Computed values

We ran HISS on the fluorine–tungsten complex (F_O–W_In) in monoclinic InGaZnO4 (P2/m) (with cation ordering, the In site having 6 O at 2.19 Å on average and the O site 1 Ga + 3 In at 2.15 Å on average, spin moment 1 μB at charge +3 and 2 μB at charge +2) (remark: the pair isn't bound at some charges; such values missed their lab check) and found that its energy released on relaxing charge state +3 from the equilibrium geometry of charge state +2 to its own is 1.17 eV, its Huang–Rhys factor S for relaxation in charge state +3 from the geometry of charge state +2 is 43, its 1D effective phonon energy ħΩ, charge +3, +3/+2 CCD is 23 meV, its energy released on relaxing charge state +2 from the equilibrium geometry of charge state +3 to its own is 1.26 eV, its Huang–Rhys factor S for relaxation in charge state +2 from the geometry of charge state +3 is 46 and its 1D effective phonon energy ħΩ, charge +2, +3/+2 CCD is 24 meV.

When an O atom (in C4H13MoN2O; bonded to H and Mo; accepting 2 H bonds from O) of the adsorbed product of the step O-Mo(NMe2)3* + H2O → O-Mo(NMe2)2(OH)* + HNMe2 (earlier: Mo(NMe2)4 binds at O-H and loses NMe2 as HNMe2) on hydroxylated α-cristobalite SiO2(101) (single silanols, 4.9 OH/nm²) (adsorbed at an areal density of 0.61/nm²) is calculated with HSE06 ΔSCF on r²SCAN+rVV10 geometries (remark: its lab check passed, but had no case like this; not fully relaxed in its magnetic state; the product may have lower forms), the O 1s binding energy (referenced to the vacuum level of the adsorbate-free surface, calibrated to one measured line) is 537.53 eV and the binding energy offset of the oxygen 1s photoemission peak from the substrate's own peak is -0.42 eV.

When an O atom (neighbours Zn at 1.99 Å (which has 4 O), Zn at 2.02 Å (4 O), Zn at 2.02 Å (4 O), In at 2.21 Å (5 O); 2.44 Å from the defect) at an O vacancy (charge +2; the missing O was bonded to 2 In and 2 Zn; nearest metals Zn at 2.0 Å, In at 2.4 Å, Zn at 2.6 Å, In at 2.9 Å and Zn at 3.3 Å) in amorphous In-Zn oxide (In:Zn = 1:5) is calculated with HSE06 on r²SCAN geometries (remark: such values missed their lab check; a learned potential made the glass; the sign means little, as η is near 1), the ¹⁷O C_Q is 3.81 MHz and the electric-field-gradient (EFG) asymmetry η is 0.91.

We ran HSE06 + one-dimensional multiphonon theory on the magnesium–vacancy complex (Mg_Al–V_Al) in w-AlN (M_tot = 2 μ_B at q = +2, M_tot = 1 μ_B at q = +1, metastable state at q = +1) (remark: the same atoms are lower as another defect; one charge is never the lowest (negative U); from an extrapolated curve; such values missed their lab check badly, and real capture can be far faster) and found that its direct non-radiative multiphonon capture cross-section for holes at room temperature, defect initially in charge state +1 is 7.7e-18 cm², its direct non-radiative multiphonon capture cross-section for holes at 150 K, defect initially in charge state +1 is 1e-18 cm², its direct non-radiative multiphonon capture cross-section for holes at 450 K, defect initially in charge state +1 is 1.8e-17 cm², its hole capture coefficient Cp at room temperature by direct multiphonon capture, initial charge state +1 is 7.1e-11 cm³/s and its local Arrhenius activation energy of the cross-section for capturing a hole at charge +1, near 300 K is 0.06 eV.

When the aluminum–hafnium complex (Al_Zr–Hf_Zr) in monoclinic ZrO2 (P21/c) (net charge -1 e) is calculated with r²SCAN, the QTAIM charge of a single O atom 3.0 Å away from the defect centre is -1.36 e, the QTAIM charge of a single O atom 3.1 Å away from the defect centre is -1.43 e, the q_Bader(Zr) averaged over 2 atoms 3.2 Å from the defect center is 2.65 e, the net Bader charge of one oxygen atom located 3.3 Å from the center of the defect, for the lower-valued of 2 kinds of site there is -1.42 e, the partial charge q from Bader analysis of one O atom 3.3 Å away from the defect center, the higher in signed value of 2 types there is -1.36 e and the QTAIM charge of a single O atom 3.7 Å away from the defect centre is -1.36 e.

When interstitial H in amorphous In-Hf-Zn oxide (In:Hf:Zn = 3:1:2) (mean over O sites bonded to 2 In + 1 Hf) is calculated with r²SCAN (remark: a learned potential made the glass; not checked against measurements), the energy relative to the mean O site, charge state +1 is -0.12 eV.

When Sc on Ti's site in tetragonal PbTiO3 (P4mm) is calculated with DD-RSH-CAM (remark: this charge state isn't settled), the closest scandium–oxygen distance, charge state +1 is 1.99 Å, the magnitude of the Sc displacement from its lattice site for defect charge +1 is 0.15 Å, the closest scandium–oxygen distance, charge state -1 is 1.93 Å and the magnitude of the Sc displacement from its lattice site for defect charge -1 is 0.06 Å.

When Al on Ga's site next to a vacancy of N in wurtzite GaN (P63mc) (net spin 1 μB at charge +2 and 0 μB at charge +1) is calculated with HISS (remark: one charge is never the lowest (negative U); the pair isn't bound at some charges; this method missed its lab check), the (+1/+2) CTL above the VBM is 0.92 eV and the (+1/+2) CTL below the CBM is 3.14 eV.

When a surface As atom (bonded to 3 Ga, and to Si of the adsorbate; 0.4 Å below the adsorbate-free surface's top heavy atom) beside reacted Si2Cl6 (split into Cl5Si2 (on As) and Cl (on Ga)) on clean (110)-oriented GaAs surface (adsorbed at an areal density of 0.74/nm²) is calculated with PBEsol ΔSCF on r²SCAN+rVV10 geometries (remark: its lab check passed, but had no case like this; its calibration, in a metal, may not carry over; other products may be lower), the As 3d5/2 binding energy (referenced to the vacuum level of the adsorbate-free surface, calibrated to one measured line) is 46.21 eV.

We ran ωB97X-D3(BJ) on gaseous Ni((CH3)3CNH)(acac) (acac: acetylacetonate) and found that its μ is 1.19 D.

When an interstitial C defect in the near-interface region of an Al2O3/4H-SiC(0001) stack (1.0 Å into the amorphous Al2O3 from interface 1, the Si face, (0001), of 4H-SiC against Al2O3, bonded to 1 O + 1 Si at charge +2, bonded to 1 Al + 1 H + 1 O + 1 Si at charge -2) is calculated with HSE (remark: one site in one model; the glass itself may hold the carrier; includes a wider rearrangement of the stack; the defect moves or rebonds away from this site; not converged with the cell's size; this method missed its lab check), the (-1/-2) charge transition level above the VBM of 4H-SiC is 2.77 eV, the EC − ε(-1/-2) of 4H-SiC is 0.37 eV, the ε(-1/-2) − E_VBM, a-Al2O3 is 4.48 eV and the Ec − E(-1/-2), amorphous Al2O3 is 0.96 eV.

We ran GGA-PBEsol on the band of the Si-H stretch of SiH bonded to three C (the higher in wavenumber of 2 such; 2 modes per cell) beside the reacting site before the step SiH4(g) → SiH3* + H* (at two bonded surface atoms (bare Si and bare C)) on otherwise H-terminated 4H-SiC(11-20) (1.1 nm² surface cell) and found that its intensity-weighted average harmonic wavenumber is 2127 cm-1.

We ran rev-vdW-DF2 on the conversion of adsorbed Rh(CH2CHCH2)3 and adsorbed oxygen into adsorbed Rh(CH2CHCH2)2(CH2CHCH) and adsorbed OH on Rh(100) (remark: this method missed its lab check; a bond is so stretched that an adsorbate may be little more than its pieces; the barrier may be far too high, as the path may not begin at the reactant's lowest pose) and found that its barrier height from the separately adsorbed reactants is 0.88 eV.

When an In atom (bonded to 5 O; 2.93 Å from the defect) at an O vacancy holding one H (charge +1; as H on metal; the missing O was bonded to 4 In; nearest metals In at 2.0 Å, In at 2.4 Å, In at 2.4 Å, In at 2.9 Å and In at 3.4 Å) in amorphous InZnO_x (In/Zn = 5/1) is calculated with r²SCAN (remark: not checked against measurements; a learned potential made the glass; without the cell's charged background, about 0.2 eV higher per unit of positive charge; with the core hole its sign may differ), the initial-state contribution to the In 1s binding energy shift from the average over In atoms in the defect-free film is 0.47 eV and the initial-state chemical shift of the In 1s XPS binding energy from the same atom's defect-free value is 0.45 eV.

We ran r²SCAN+rVV10 on Ge(110), with one H on each top Ge atom, after replacing 8.8 H per nm² by Br (1.36 nm² cell) (remark: a rebuilt layer, which a real surface needn't reach; from a provisional projection) and found that its mean Br-Ge ICOHP for added Br bonded to 1 Ge is -5.78 eV and its mean ICOBI per Br–Ge bond, added Br with 1 Ge neighbors is 0.91.

When the lanthanum–silicon complex (La_Hf–Si_Hf) in HfZrO4 (Pc) (polar orthorhombic phase, Hf and Zr in alternate (001) planes, charge 0, spin 1/2, about C1 symmetry, nucleus: Zr with 7 O at 2.06 to 2.33 Å, 2.17 Å from the atom with the most spin) is calculated with PBEsol on HSE06 geometries (remark: a lower, rearranged state exists; the isotropic part is numerically unsure by about 3 MHz; the isotropic part lacks core polarization), the isotropic component of the ⁹¹Zr hyperfine tensor is 0.55 MHz.

When the aqueous cleavage of the Ti-N bond of TiF3-NHTi(OH)3 (a cluster model of the oxidised surface of a nitride of Ti) by HF with H3O⁺ (3 further explicit waters, etchant at 1 mol/L, its parts already together, a path on which the metal first binds the new group) is calculated with r²SCAN-D4/SMD//B3LYP-D4 (remark: this method missed its lab check; the metal has fewer neighbors than in many solids, so may react far more easily than its film; the metal may hold too few waters; ωB97M-V's barriers on metals are below measured ones; forms with a further bridge, which can be much lower, were left out), the maximum Gibbs energy rise from the reactants or any minimum to a later transition state at 25 °C is 32.5 kJ mol⁻¹ and the decadic logarithm of the Eyring–Polanyi rate per bond in s⁻¹ at 25 °C with the pre-formed etchant complex at 1 mol dm⁻³ is 7.1.

When a shorted capacitor of wurtzite Al0.67Sc0.33N (0001) on Pt(111) and under Zr-ended ZrN(111) (8 cation planes thick, ordered alloy with zigzag chains of the rarer cation, fcc Pt and rock-salt ZrN strained to fit the film, abrupt single-domain model) is calculated with TASK on r²SCAN+rVV10 geometries (remark: not checked against measurements), the difference in average electron barrier height of the two interfaces (polarization up minus down) is -0.59 eV.

We ran r²SCAN ΔSCF on r²SCAN+rVV10 geometries on an N atom (in C5H14NOSn; bonded to 2 C and Sn, and to Zn of the surface) of the adsorbed product of the step O-Sn(iPr)(NMe2)2* + H2O → O-Sn(iPr)(NMe2)(OH)* + HNMe2 (earlier: Sn(iPr)(NMe2)3 binds at O-H and loses NMe2 as HNMe2) on hydroxylated wz-ZnO(0001) (5.6 μ-OH nm⁻²) (adsorbed at an areal density of 0.92/nm²) (remark: its lab check passed, but had no case like this; the slab has an unscreened polarization field; the slab's own field lowers the top's lines by roughly 0.2 eV against the substrate's; the product may have lower forms) and found that its N 1s binding energy (referenced to the vacuum level of the adsorbate-free surface, calibrated to one measured line) is 401.43 eV.

We ran RPBE on Pt_6 cluster on the clean RuAl(110) surface (without surface reaction) (remark: the same calculation in r2SCAN+rVV10 missed its lab check; a larger cell may hold a lower, longer shape) and found that its E(heaped or upright) − E(flat-lying) is 0.92 eV.

We ran optB88-vdW//rev-vdW-DF2 on SiH2Cl adsorbed on Si-terminated CoSi2(111) precovered with 3.4 (EtCp) per nm² (1.49 nm² cell) (remark: the same calculation in rev-vdW-DF2 missed its lab check on clean surfaces; the layer has a lower arrangement that the search missed) and found that its ΔEf (vs. SiH4(g), HCl(g), H2(g)) is -1.04 eV.

We ran PW6B95-D3(BJ)//ωB97X-D3(BJ) on the gas-phase adduct of WOF4 with PH3 preceding protonolysis to WO(PH2)F3 and HF (total electron spin 0) (remark: not checked against measurements) and found that its enthalpy minus the summed enthalpies of the isolated reactants, all at 298 K is -44.1 kJ mol⁻¹.

When the band of the skeletal bend at C bonded to O, Ru and W (mixed with the skeletal bend at C bonded to O and W; skeletal bend at W bonded to four C and four Ru; the higher in wavenumber of 2 such; one mode per cell) at the reacting site after the step W(CO)5* → W(CO)4* + CO* (earlier: W(CO)6 dissociates at its bond to CO) on pristine Ru(0001) (1.0 nm² surface cell) is calculated with rev-vdW-DF2 (remark: not checked against measurements; the product may have lower forms), the surface-normal component of the infrared intensity per cell is 0.1 km/mol.

When F on O's site next to Mg on Al's site in α-Al2O3 (R-3c) (charge -1, spin 1/2, about C1 symmetry, nucleus: O with 4 Al at 1.86 to 1.99 Å, 1.9 Å from the atom with the most spin) is calculated with r²SCAN on HSE06 geometries (remark: this charge is never the stable one), the ¹⁷O quadrupolar coupling constant CQ is 2.35 MHz and the Voronoi atomic spin population ρ is 0.028 electrons.